{"compound": "AgTi", "space_group": "P4/mmm", "method": "HSE06", "density of electronic states g(E) within roughly 0.2 eV on either side of the Fermi level [states/eV per atom]": 1.022, "average Fermi velocity [10⁵ m/s]": 4.584, "elastic modulus C11 [GPa]": 53.05, "elastic modulus C12 [GPa]": 195.9, "elastic modulus C13 [GPa]": 97.36, "elastic modulus C33 [GPa]": 169.9}
{"compound": "Pt2VS4Te2", "space_group": "C2/m", "method": "r2SCAN+D3(BJ)", "density of electronic states g(E) within roughly 0.2 eV on either side of the Fermi level [states/eV per atom]": 0.314, "maximum local spin moment [μ_B]": 1.596}
{"compound": "Ni7Cu3", "space_group": "C2/m", "method": "LDA", "density of electronic states g(E) within roughly 0.2 eV on either side of the Fermi level [states/eV per atom]": 1.296, "electron spin polarization in an energy window around E_F [%]": -55.98, "maximum local spin moment [μ_B]": 0.444}
{"compound": "PdFe3", "space_group": "Immm", "method": "PBEsol", "density of electronic states g(E) within roughly 0.2 eV on either side of the Fermi level [states/eV per atom]": 0.819, "average Fermi velocity [10⁵ m/s]": 3.292, "electron spin polarization in an energy window around E_F [%]": -58.81, "maximum local spin moment [μ_B]": 2.692}
{"compound": "Fe2MnTi3", "space_group": "P4/mmm", "method": "LDA (VWN)", "remark": "doubtful", "density of electronic states g(E) within roughly 0.2 eV on either side of the Fermi level [states/eV per atom]": 0.742, "maximum local spin moment [μ_B]": 0.001}
{"compound": "Pt2Co3Fe3", "space_group": "Pmm2", "method": "PBEsol", "density of electronic states g(E) within roughly 0.2 eV on either side of the Fermi level [states/eV per atom]": 1.011, "electron spin polarization in an energy window around E_F [%]": -43.41, "maximum local spin moment [μ_B]": 2.565}
{"compound": "Pb2SO", "space_group": "Pmma", "method": "SCAN", "density of electronic states g(E) within roughly 0.2 eV on either side of the Fermi level [states/eV per atom]": 0.030}
{"compound": "ZrVCrN3", "space_group": "P3m1", "system": "+1.5% (0001) biaxial strain", "method": "OFR2", "remark": "doubtful", "density of electronic states g(E) within roughly 0.2 eV on either side of the Fermi level [states/eV per atom]": 0.587, "electron spin polarization in an energy window around E_F [%]": -36.16, "maximum local spin moment [μ_B]": 2.439}